* the aqueous equilibrium [Ge(OH)6]²⁻ + C6H5NO2 ⇌ [Ge(C6H4NO2)(OH)5]²⁻ + H2O, ligand, in any protonation state: picolinate: DLPNO-CCSD(T)/CBS//B3LYP-D4 plus ωB97M-V/SMD solvation with no outer waters (remark: not checked against measurements, and ωB97M-V/SMD's mean absolute error on binding constants is 9.3 log units) common logarithm of the reaction equilibrium constant at 25 °C 8.0
* formation of [Ge(C₇H₄O₃)(OH)₃]⁻ and 2 H₂O from [Ge(OH)₅]⁻ and C₇H₆O₃ in water, ligand, in any protonation state: salicylate: PBE0-D3(BJ)/SMD//B3LYP-D4 with no outer waters (remark: not checked against measurements, and ωB97M-V/SMD's mean absolute error on binding constants is 9.3 log units) common logarithm of the reaction equilibrium constant at 25 °C 6.5
* the aqueous equilibrium [Sb(OH)6]⁻ + H3PO4 ⇌ [Sb(H2PO4)(OH)5]⁻ + H2O, ligand, in any protonation state: phosphate: ωB97M-V/SMD//B3LYP-D4 with no outer waters (remark: not checked against measurements, and ωB97M-V/SMD's mean absolute error on binding constants is 9.3 log units) common logarithm of the reaction equilibrium constant at 25 °C 7.7, ΔG°_rxn(25 °C) -43.8 kJ/mol
* ligand-exchange equilibrium [NbO(OH)₃(H₂O)₂] + C₂H₄O₂ ⇌ [NbO(C₂H₃O₂)(OH)₂(H₂O)₂] + H₂O in water, ligand, in any protonation state: acetate: ωB97M-V/SMD//B3LYP-D4 with 12 explicit outer waters plus a DLPNO-CCSD(T) correction found without them (remark: not checked against measurements, and ωB97M-V/SMD's mean absolute error on binding constants is 2.5 log units) common logarithm of the reaction equilibrium constant at 25 °C 3.1
* reaction [Zr(OH)₂(H₂O)₆]²⁺ + C₂H₄O₃ ⇌ [Zr(C₂H₃O₃)(OH)(H₂O)₅]²⁺ + 2 H₂O in aqueous solution, ligand, in any protonation state: glycolate: ωB97M-V/SMD//B3LYP-D4 with 12 explicit outer waters plus a DLPNO-CCSD(T) correction found without them (remark: not checked against measurements, and ωB97M-V/SMD's mean absolute error on binding constants is 2.5 log units) common logarithm of the reaction equilibrium constant at 25 °C 8.0
* the aqueous equilibrium [MoO3(OH)]⁻ + C6H6O3 ⇌ [MoO3(C6H5O3)(H2O)]⁻, ligand, in any protonation state: maltolate: DLPNO-CCSD(T)/CBS//B3LYP-D4 plus ωB97M-V/SMD solvation with no outer waters (remark: not checked against measurements, and ωB97M-V/SMD's mean absolute error on binding constants is 9.3 log units) common logarithm of the reaction equilibrium constant at 25 °C 0.7
* ligand-exchange equilibrium [Sb(C₂H₄NO₂)(OH)₂(H₂O)] + C₂H₅NO₂ ⇌ [Sb(C₂H₄NO₂)₂(OH)(H₂O)] + H₂O in water, ligand, in any protonation state: glycinate: PBE0-D3(BJ)/SMD//B3LYP-D4 with no outer waters (remark: not checked against measurements, and ωB97M-V/SMD's mean absolute error on binding constants is 9.3 log units) common logarithm of the reaction equilibrium constant at 25 °C -0.6
* ligand-exchange equilibrium [NbO(C₆H₅O₂)(OH)₂(H₂O)] + C₆H₆O₂ ⇌ [Nb(C₆H₄O₂)(C₆H₅O₂)(OH)₂(H₂O)] + H₂O in water, ligand, in any protonation state: catecholate: PBE0-D3(BJ)/SMD//B3LYP-D4 with no outer waters (remark: not checked against measurements, and ωB97M-V/SMD's mean absolute error on binding constants is 9.3 log units) common logarithm of the reaction equilibrium constant at 25 °C 2.5